Simulation summary

| Compound | Symmetry | Case | Theory | Remark | Result |
|---|---|---|---|---|---|
| AgLa2Ni3Si4 | P-4m2, tetragonal | neutral Ag-on-Si antisite (site 1 of 3), supercell size: 30 atoms | r²SCAN | - | average DOS within approximately ±0.4 eV of the Fermi level 0.546 states/eV per atom |
| CuPt3Y2 | P6_3/mmc, hexagonal | - | HSE06 | - | theoretical E_gap 0.00 eV |
| CaPdRhY | F-43m, cubic | Ni substitutional on Pd, 1 out of 8 | HSE06 | - | average DOS within approximately ±0.4 eV of the Fermi level 0.365 states/eV per atom |
| Cr7Se8 | C2/m, monoclinic | - | MN12-SX | - | largest local magnetic moment (spin contribution) 3.741 Bohr magnetons |
| CoMnNi3Pd3 | P4mm, tetragonal | Li substitutional on Ni (next to 2 Co, 2 Mn, 6 Ni and 2 Pd), 1 out of 12 | PBEsol | - | energy of substitution 0.10 eV |
| Au6BaCaMg4 | I4/mmm, tetragonal | - | TPSS | doubtful: it includes the strain energy of another functional's geometry | excess enthalpy over a mechanical mixture of P4/mmm CaMg2Au3 and P4/mmm BaMg2Au3 26.86 meV atom⁻¹ |
| CoN4Ti12Zn11 | R-3m, rhombohedral | - | r²SCAN+rVV10 | - | average DOS within approximately ±0.4 eV of the Fermi level 0.686 states/eV per atom |
| BeZn2CdSeTe3 | Cm | - | r²SCAN+rVV10 | doubtful: it includes the strain energy of another functional's geometry | excess enthalpy over a mechanical mixture of Cm BeZn3SeTe3 and Cm BeCd3SeTe3 11.93 meV atom⁻¹ |
| Pt2AuZn3 | P4/mmm | - | PET-OMat-S (machine-learned potential) | without LO-TO splitting | highest phonon wavenumber at q = 0 (without LO–TO splitting) 201 cm-1 |
| Ba2OS | P-4m2, tetragonal | - | BEEF-vdW | - | atomic volume 34.3 Å^3/atom |
| TiPdNiSn | F-43m | - | HSE06 | - | average DOS within approximately ±0.2 eV of the Fermi level 0.406 states/eV per atom; average Fermi velocity 4.737 10⁵ m/s |
| AsGd6O8 | P3, trigonal | middle impurity pair | MS1 | doubtful | total spin magnetic moment of the cell 82.76 Bohr magnetons; largest local magnetic moment (spin contribution) 6.828 Bohr magnetons |